Simulation summary

α-cristobalite SiO2(101) surface with 4.9 single silanol groups per nm², band of the bend of OH bonded to Hf and Si (one mode per cell) at the reacting site after the step O-HfCl3* + HCOOH → O-HfCl2(O2CH)* + HCl (earlier: HfCl4 binds at O-H and loses Cl as HCl), 1.6 nm² cell
functional: r2SCAN+rVV10
remark: not checked against measurements; the product may have lower forms
surface-normal component of the infrared intensity per cell: 130 km/mol

amorphous InGaZnO4 with 6.9 OH/nm², band of the Ga-O stretch of OH bonded to Ga (one mode per cell) at the reacting site before the step O-SiH2(NEt2)* + H2O → O-SiH2(OH)* + HNEt2 (earlier: SiH2(NEt2)2 binds at O-H and loses NEt2 as HNEt2), 1.2 nm² cell
functional: PBEsol
remark: not checked against measurements; one small patch, and a learned potential made the glass; rough, from few k-points
IR intensity per cell summed over both in-plane directions: 180 km/mol

(0001) face of beta-Si3N4 carrying 6.0 NH2 sites and 6.0 NH sites per nm², band of the scissor of NH2 bonded to Hf and Si (3 modes per cell) at the reacting site after the step N-H* + HfCl4 → N-HfCl3* + HCl, 1.5 nm² cell
functional: rev-vdW-DF2
remark: not checked against measurements; the product may have lower forms
surface-normal component of the infrared intensity per cell: 28 km/mol

hydroxylated monoclinic HfO2(-111) slab carrying 2.3 bridging and 2.3 terminal OH groups per square nanometer, band of the antisymmetric N-C stretch of CH3 bonded to N (one mode per cell) at the reacting site after the step O-H* + SiMe2(NMe2)2 → O-SiMe2(NMe2)* + HNMe2, 1.3 nm² cell
functional: PBEsol
remark: not checked against measurements; the product may have lower forms; rough, from few k-points
IR intensity per cell summed over both in-plane directions: 17 km/mol

clean Ru(0001), band of the C-H stretch of CH3 bonded to N (the higher in wavenumber of 2 such; 2 modes per cell) at the reacting site before the step NMe2* → MeN=CH2* + H* (earlier: NMe2 is adsorbed alone), 1.0 nm² cell
functional: rev-vdW-DF2
remark: not checked against measurements
surface-normal component of the infrared intensity per cell: 47 km/mol

otherwise bare Si(001)-2×1, band of the bend of CH bonded to three Si (2 modes per cell) at the reacting site before the step Cl* + H* → HCl(g) (at the two atoms of one dimer (Si-Cl and C-H)), 2.4 nm² cell
functional: PBEsol
remark: not checked against measurements
surface-normal component of the infrared intensity per cell: 4.5 km/mol

clean Mo(110), band of the symmetric Mo-C stretch of CH2 bonded to two Mo and O (mixed with the skeletal bend at O bonded to C and two Mo; skeletal bend at Mo bonded to C and 10 Mo; one mode per cell) at the reacting site after the step OMe* → H2C=O* + H* (earlier: OMe is adsorbed alone), 1.1 nm² cell
functional: rev-vdW-DF2
remark: not checked against measurements; the product may have lower forms
surface-normal component of the infrared intensity per cell: 0.0 km/mol